Calculated properties

Calculations on ordered CdS₀.₄Te₀.₆ (R-3m) with PET-OMAD-S (machine-learned potential) yield a B_0 of 62 GPa.
With PET-OMat-S (machine-learned potential), we obtain for half-Heusler VCoGe a B_0 of 164 GPa.
Calculations on Ba2PbWO6 (C2/m) with optB88-vdW yield a B_0 of 108 GPa.
With PBEsol, we obtain for Zn₄O₃Se (I-42m) a B_0 of 116 GPa.
With PET-OMat-S (machine-learned potential), we obtain for intermetallic TaTiV₅Pd (Immm) a B_0 of 169 GPa.
With PBEsol, we obtain for beryllium cadmium mercury selenide (BeCdHgSe₃) (P3m1) a B_0 of 56 GPa.
Calculations on B1 TaC with AM05 yield a B_0 of 350 GPa. Experiment gives TaC (Fm-3m) a bulk modulus of 330 GPa.
Calculations on intermetallic Au₂Pb₃ (P6₃/mmc) with PET-OMat-S (machine-learned potential) yield a B_0 of 54 GPa.
Calculations on intermetallic Ca₅Cd₂ (C2/c) with MACE-MPA-0 (machine-learned potential) (remark: doubtful: it relaxed to a cell whose proportions differ from the given one's by over 8%) yield a B_0 of 20 GPa.
Calculations on Ba3Ag2Bi4 (C2/m) (on the lattice of Ba3Ag2Sb4) with PET-MAD-S 1.6 (machine-learned potential) (remark: doubtful: a control may not isolate what it is meant to, or may not be quite as described) yield a B_0 of 27 GPa.
With PET-MAD-S 1.6 (machine-learned potential), we obtain for CsPo (F-43m) a B_0 of 5 GPa.
With HSE06, we obtain for Sc₄TiAsTe₂ (P2/m) (remark: not the ground state) a B_0 of 59 GPa.
With r²SCAN, we obtain for Nb2Pd (Fmmm) a B_0 of 193 GPa.
With SevenNet-l3i5 (machine-learned potential), we obtain for hafnium nickel arsenide (Hf₆NiAs₂) (P-62m) a B_0 of 123 GPa.
Calculations on Cd₃Be₂S₃Te₂ (I-4m2) with r²SCAN yield a B_0 of 60 GPa.
With PET-MAD-S 1.6 (machine-learned potential), we obtain for lanthanum silver selenide (LaAgSe) (P4/nmm) a B_0 of 34 GPa.